At the r²SCAN level, a Si dangling bond (backed by three Si, a centre of the Pb family) near the interface of SiO2 on Si(110) (0.8 Å into the Si from interface 2) (remark: one site in one model; one charge is only metastable; the same calculation in HSE06 failed its lab check) shows a transition level above valence band of Si (+1/0) of -0.06 eV and a transition level above valence band of Si (0/-1) of 0.89 eV.